First-principles data

- amorphous Ga-Zn-O with Ga:Zn = 1:1, O atom (bonded to 2 Ga and 1 Zn; 3.10 Å from the defect) at an O vacancy (charge 0; the missing O was bonded to 2 Ga and 1 Zn; nearest metals Ga at 1.7 Å, Zn at 1.9 Å, Ga at 2.9 Å, Ga at 3.0 Å and Ga at 3.6 Å): LAK on r2SCAN geometries (remark: such values missed their lab check; a learned potential made the glass; includes a lasting rearrangement of the glass) ¹⁷O NMR quadrupolar coupling parameter C_Q 5.27 MHz
- m-ZrO2, Y_Zr–N_O pair, in its lowest form at each charge: DD-r2SCAN (remark: the supercell may bias an open shell's anisotropy; not checked against measurements) formation energy shift per percent of tensile biaxial (001) strain, q = +3, at E_F = E_V -51 meV/%, strain derivative of the defect formation energy under uniaxial tension along [100], charge state +3, Fermi level at the VBM -38 meV/%
- a shorted capacitor of wurtzite Al0.67Sc0.33N (0001) between Pd(001) electrodes, 8 cation planes thick, ordered alloy with zigzag chains of the rarer cation, fcc Pd strained to fit the film, abrupt single-domain model, planes counted from the interface that the polarization points away from: r2SCAN+rVV10 (remark: not checked against measurements; the electrode is strained by up to 6.7%; an electrode reconstructed) layer-averaged cation Bader charge (cation layer 1) 2.21 e, layer-averaged cation Bader charge (cation layer 2) 2.23 e, layer-averaged cation Bader charge (cation layer 3) 2.23 e, layer-averaged cation Bader charge (cation layer 4) 2.23 e, layer-averaged cation Bader charge (cation layer 5) 2.23 e, layer-averaged cation Bader charge (cation layer 6) 2.22 e
- clean β-Si3N4(10-10) slab, Cl atom (bonded to Si of the surface) of reacted BCl3 (split into BCl2 (on N) and Cl (on Si)), coverage 0.76 per nm²: PBEsol ΔSCF on r2SCAN+rVV10 geometries (remark: its lab check passed, but had no case like this; other products may be lower) Cl 2p3/2 binding energy (referenced to the vacuum level of the adsorbate-free surface, calibrated to one measured line) 205.27 eV
- α-cristobalite SiO2(101) with 4.9 single silanols per nm², band of the C-C stretch of CH bonded to two C and Mg (mixed with the bend of CH bonded to two C and Mg; the higher in wavenumber of 2 such; 2 modes per cell) at the reacting site after the step O-SiMe3* + MgCp2 → O-Mg(C5H5)* + Si(C5H5)Me3 (earlier: SiMe3(NMe2) binds at O-H and loses NMe2 as HNMe2), 1.6 nm² cell: DFT-PBEsol (remark: the product may have lower forms) mean internuclear distance r of the bonds taking part in the stretch 1.422 Å
- amorphous In-Ga-O with In:Ga = 1:5, O atom (bonded to 1 In and 2 Ga; 3.74 Å from the defect) at an O vacancy (charge 0; the missing O was bonded to 3 Ga; nearest metals Ga at 1.5 Å, Ga at 1.5 Å, Ga at 3.4 Å, Ga at 3.7 Å and Ga at 3.7 Å): DFT-r2SCAN (remark: such values missed their lab check; a learned potential made the glass; includes a lasting rearrangement of the glass; the sign means little, as η is near 1) ¹⁷O NMR quadrupolar coupling parameter C_Q 4.12 MHz, quadrupolar asymmetry parameter η_Q 0.92
- gaseous c-C4F8O, name: octafluorotetrahydrofuran: G0W0@ωB97X-D3(BJ)//ωB97X-D3(BJ) binding energy of the occupied level numbered 1 from the HOMO, degenerate sets counted once 13.2 eV, binding energy of the occupied level numbered 2 from the HOMO, degenerate sets counted once 14.1 eV, binding energy of the occupied level numbered 3 from the HOMO, degenerate sets counted once 14.9 eV, binding energy of the occupied level numbered 4 from the HOMO, degenerate sets counted once 15.5 eV, binding energy of the occupied level numbered 5 from the HOMO, degenerate sets counted once 16.2 eV, binding energy of the occupied level numbered 6 from the HOMO, degenerate sets counted once 16.7 eV
- SiH3Cl* dissociation into SiH3* and Cl* on Si-terminated NbSi2(10-12) with 6.5 preadsorbed Br atoms per nm², 1.53 nm² cell: optB88-vdW//rev-vdW-DF2 (remark: the same calculation in rev-vdW-DF2 missed its lab check on clean surfaces' barriers; the surface itself rearranges; only an estimate, as no saddle converged; it binds differently on the clean surface) transition-state destabilisation relative to the clean surface, both energies referenced to the gas (positive = less stable) 1.35 eV
- interstitial oxygen near the interface between amorphous HfO2 and the underlying amorphous InGaZn4O7, 1.0 Å into the amorphous InGaZn4O7 from interface 2, bonded to 2 O at charge +2, bonded to 2 Hf + 1 Zn at charge -2: HISS (remark: one site in one model; a metastable level in HSE06; includes a wider rearrangement of the stack; not converged with the cell's size; its depth differs with its charge; the same calculation in HSE06 missed its lab check) (-1/-2) charge transition level above the a-InGaZn4O7 VBM 1.84 eV
- gas-phase reaction SiBr4 + H2O2 → SiBr3OOH + HBr: PW6B95-D3(BJ)//ωB97X-D3(BJ) H(products) − H(reactants) at 298 K -7.4 kJ mol⁻¹
- GaAs, v_As–C_As pair, charge -1, spin 1/2, about C1 symmetry, nucleus: C with 4 Ga at 1.98 to 2.07 Å, part of the defect, 4.67 Å from the atom with the most spin: PBEsol on HSE06 geometries (remark: this charge is never the stable one) ¹³C Fermi contact term a 0.34 MHz, ¹³C anisotropic hyperfine parameter b (A∥ = a + 2b) 0.29 MHz, atomic spin population (Voronoi partitioning) 0.002 electrons
- (110)-oriented SrTiO3/SrHfO3 perovskite superlattice, 2 and 2 cation planes in turn, stress-free, space group Pc, pseudocubic axes a ≤ b, single domain at 0 K and fixed strain: DFT (LDA) (remark: the same calculation in r2SCAN+rVV10 missed its lab check; the cell is polar, so this may be a frozen ferroelectric's response; omits the quantum motion that keeps real SrTiO3 non-polar) secant permittivity along the layer normal between ±1 MV/cm 61.0, polarization change ΔP_⊥ under 1 MV/cm applied normal to the layers 5.31 μC/cm², stored energy density U at 1 MV/cm along the stacking direction 2.64 J/cm³
- interstitial O in amorphous In-Ga oxide (In:Ga = 3:1), charge -2, as an oxide ion, with O bonded to In at 2.08 Å, In at 2.14 Å, In at 2.25 Å, In at 2.26 Å: DFT-r2SCAN (remark: a learned potential made the glass) highest harmonic wavenumber of the defect with the host atoms frozen 540 cm⁻¹, AIM charge q(O) of that atom -1.28 e
- (111) face of silicon with one OH grafted onto each outermost silicon atom, band of the O-H stretch of hydrogen-bonded OH bonded to Si (one mode per cell) at the reacting site after the step O-H* + HfCl4 → O-HfCl3* + HCl, 1.2 nm² cell: rev-vdW-DF2 (remark: an idealized termination; the product may have lower forms) mean internuclear distance r of the bonds taking part in the stretch 0.986 Å
- amorphous In-Zn oxide (In:Zn = 1:3), In atom (bonded to 5 O and 1 H; to 5 O without the defect; 2.22 Å from the defect) at interstitial H (charge -1; as H on metal; nearest metals Zn at 1.6 Å, Zn at 1.9 Å, In at 2.2 Å, Zn at 3.0 Å and Zn at 3.1 Å): DFT-r2SCAN (remark: such values missed their lab check, which had only other elements; a learned potential made the glass; usually not the lowest form at this charge) ¹¹⁵In quadrupole coupling C_Q (eQV_zz/h) 254 MHz, quadrupolar asymmetry parameter η_Q 0.40
- the reaction RhCl(CO)2* → RhCl(CO)* + CO* on Al/Rh-terminated RhAl(110) precovered with 4.0 C2H5 per nm², 1.01 nm² cell: harmonic transition-state theory on r2SCAN+rVV10//rev-vdW-DF2 (remark: the same calculation in rev-vdW-DF2 missed its lab check on clean surfaces' barriers; may be too fast, as any rise to the separated fragments isn't counted) log10 of the rate constant of the forward reaction in s⁻¹ at 200 °C 10.0, log10 of the rate constant of the forward reaction in s⁻¹ at 300 °C 10.5, log10 of the rate constant of the forward reaction in s⁻¹ at 400 °C 10.8, log₁₀ of the reaction probability per gas-surface collision at 300 °C, without blocking by the layer 0.0